DFT results

compound  symmetry  case  theory  remark  result
monoclinic Ag<sub>2</sub>Au<sub>3</sub>Zn<sub>2</sub>(001) slab  C2/m  6.3-Å-thick slab  optB88-vdW  doubtful  density of states within about 0.2 eV of the Fermi level 0.368 states/eV per atom
Sc2ZrGa2  P4/mbm  (100) surface, 11.4 Å film  HSE06  -  density of states within about 0.2 eV of the Fermi level 0.842 states/eV per atom
rhombohedral Ba<sub>2</sub>IrNiZn<sub>6</sub>(10-10) slab  R-3m  7.6-Å-thick slab  PBEsol  -  density of states within about 0.2 eV of the Fermi level 0.466 states/eV per atom
monoclinic Te<sub>6</sub>V<sub>2</sub>Zr  C2/m  -  rVV10  -  density of states within about 0.2 eV of the Fermi level 0.695 states/eV per atom; spin polarisation near the Fermi level 60.57 %; shear modulus (Hill average) 17.11 GPa; Young's modulus (Hill average) 43.92 GPa; largest spin moment on one atom 1.481 μB; Poisson's ratio (Hill average) 0.283
FeCoNi3  R3m  (11-20) surface, 8.6 Å film  PBEsol  -  density of states within about 0.2 eV of the Fermi level 1.172 states/eV per atom; spin polarisation near the Fermi level -66.69 %; largest spin moment on one atom 2.949 μB
tetragonal CoRh(110) slab  I4<sub>1</sub>/amd  6.4-Å-thick slab  r2SCAN  -  density of states within about 0.2 eV of the Fermi level 0.844 states/eV per atom; spin polarisation near the Fermi level -61.12 %; largest spin moment on one atom 2.290 μB
cubic Co<sub>4</sub>CuSe<sub>8</sub>(001) slab  F-43m  9.8-Å-thick slab  HSE06  -  density of states within about 0.2 eV of the Fermi level 0.369 states/eV per atom
rhombohedral BaGa<sub>2</sub>Ni(10-10) slab  R-3m  7.2-Å-thick slab  WC  -  density of states within about 0.2 eV of the Fermi level 0.834 states/eV per atom
Ga<sub>2</sub>VZr<sub>6</sub>  -  film with its surfaces parallel to the (10-10) planes, around 13 Å in thickness, indices relative to the ordered structure's axes, outermost Ga exchanged for Al  HSE06  -  density of states within about 0.2 eV of the Fermi level 0.609 states/eV per atom; spin polarisation near the Fermi level -11.61 %; largest spin moment on one atom 1.321 μB
tetragonal AuRh<sub>2</sub>Y<sub>2</sub>(100) slab  P4/mbm  7.1-Å-thick slab  TM  -  density of states within about 0.2 eV of the Fermi level 0.630 states/eV per atom
tetragonal Rh<sub>3</sub>Ti<sub>2</sub>Y(110) slab  P4/mmm  8.7-Å-thick slab  HSE06  -  density of states within about 0.2 eV of the Fermi level 0.607 states/eV per atom
cubic metallic silver(311) slab  Fm-3m  7.3-Å-thick slab  LDA  -  density of states within about 0.2 eV of the Fermi level 0.268 states/eV per atom
rhombohedral CGaZr<sub>2</sub>(11-20) slab  R-3m  4.9-Å-thick slab  LDA  -  density of states within about 0.2 eV of the Fermi level 0.744 states/eV per atom
CaHgSn  -  film with its surfaces parallel to the (10-10) planes, around 8 Å in thickness  r2SCAN  -  density of states within about 0.2 eV of the Fermi level 0.596 states/eV per atom
AgAuCaSr  -  film with its surfaces parallel to the (110) planes, t ≈ 8 Å, outermost Ag atoms replaced with Zn  HSE06  -  density of states within about 0.2 eV of the Fermi level 0.698 states/eV per atom
tetragonal Cu<sub>4</sub>MnPd<sub>4</sub>(100) slab  I4/mmm  7.9-Å-thick slab  r2SCAN  -  density of states within about 0.2 eV of the Fermi level 0.439 states/eV per atom; spin polarisation near the Fermi level -11.70 %; largest spin moment on one atom 3.987 μB